Calculated properties

- Gd3Cu3Sb4 in I-43d, Sn on the Sb site (Sn(Sb)), on 1 of 16 sublattice sites: PBEsol ΔE_sub 0.72 eV
- Rh3Zn in I4/mmm, Li on the Zn site (Li(Zn)), on 1 of 8 sublattice sites: MACE-MPA-0 (machine-learned potential) ΔE_sub 0.38 eV
- Ta2WMoSe8 in P3m1, P on the Se site (P(Se)) (site 1 of 8), on 1 of 24 sublattice sites: r2SCAN+D3(BJ) ΔE_sub 1.46 eV
- Fe3IrSi4 in R3, Ge on the Si site (Ge(Si)) (next to 6 Fe, 1 Ir and 6 Si), on 1 of 16 sublattice sites: r2SCAN+rVV10 (remark: doubtful: the cells may differ in a second way, such as a distortion that only some of them made, so their differences needn't come from the stated change) ΔE_sub 0.81 eV
- Cd5Hg3Se6Te2 in P1, As substituting for Te (next to 2 Cd and 2 Hg), 1 in 4: r2SCAN+D3(BJ)+SOC (remark: doubtful: it includes the strain energy of another functional's geometry) ΔE_sub 1.23 eV
- Ti2Si3 in Fmmm, Sc on the Ti site (Sc(Ti)) (11-fold site), on 1 of 12 sublattice sites: LDA (remark: doubtful: it includes the strain energy of another functional's geometry) ΔE_sub -0.27 eV
- zinc-blende CdS in F-43m, Ca substituting for Cd, 1 in 16: r2SCAN ΔE_sub -2.55 eV
- Y2Pd6Sb3 in P31m, Sn on the Sb site (Sn(Sb)), on 1 of 9 sublattice sites: MACE-MPA-0 (machine-learned potential) ΔE_sub 0.25 eV
- Li3CuCl4 in R3m, Te on the Cl site (Te(Cl)) (site 4 of 4), on 1 of 16 sublattice sites: r2SCAN ΔE_sub 3.42 eV
- Ag5Al3 in R3m, Ga on the Al site (Ga(Al)) (site 1 of 3), on 1 of 12 sublattice sites: PET-OMat-S (machine-learned potential) ΔE_sub 0.11 eV
- Hg4SSe3 in P3m1, Sb on the S site (Sb(S)), on 1 of 4 sublattice sites: rSCAN (remark: doubtful: it includes the strain energy of another functional's geometry) ΔE_sub 1.22 eV
- SrAg2Al5 in Immm, Cd on the Ag site (Cd(Ag)), on 1 of 8 sublattice sites: AM05 (remark: doubtful: it includes the strain energy of another functional's geometry) ΔE_sub 0.65 eV
- Y8ZnAl2 in P-1, Sr on the Y site (Sr(Y)) (next to 2 Al, 10 Y and 1 Zn), on 1 of 24 sublattice sites: r2SCAN ΔE_sub 0.70 eV
- γ-Nb4N3 in I4/mmm, Au on the Nb site (Au(Nb)) (5-fold site), on 1 of 20 sublattice sites: SOGGA (remark: doubtful: it includes the strain energy of another functional's geometry) ΔE_sub 3.94 eV
- kesterite CZGS, Ca on the Zn site (Ca(Zn)), on 1 of 5 sublattice sites: r2SCAN+D3(BJ)-ATM ΔE_sub -1.84 eV
- CaYAu2Ga4 in Amm2, Mg substituting for Ca, 1 in 4: HSE06 ΔE_sub 1.15 eV
- B1 indium(III) phosphide, Y on the In site (Y(In)), on 1 of 16 sublattice sites: r2SCAN (remark: doubtful) ΔE_sub -2.97 eV
- calcium indate in Cmcm, N on the O site (N(O)) (next to 2 Ca and 3 In), on 1 of 16 sublattice sites: r2SCAN ΔE_sub 5.11 eV
- Ti2In5 in P4/mbm, Nb on the Ti site (Nb(Ti)), on 1 of 8 sublattice sites: r2SCAN ΔE_sub 0.23 eV
- HfSnS3Se in P-1, Cl substituting for S (site 1 of 3), 1 in 12: r2SCAN+rVV10 ΔE_sub -0.11 eV
- Sb2Se2Te in R-3m, Ag on the Sb site (Ag(Sb)), on 1 of 14 sublattice sites: rVV10 (remark: doubtful) ΔE_sub 0.76 eV
- α-TeO2 in P41212, Ca substituting for Te, 1 in 8: vdW-DF3-opt2 (remark: doubtful: it includes the strain energy of another functional's geometry) ΔE_sub -3.61 eV
- stannite-type Cu2HgSnTe4, Si on the Te site (Si(Te)), on 1 of 16 sublattice sites: LDA (remark: doubtful: it includes the strain energy of another functional's geometry) ΔE_sub 1.42 eV
- Cr2Rh in Fd-3m, Ni on the Cr site (Ni(Cr)), on 1 of 16 sublattice sites: MS0 ΔE_sub 0.42 eV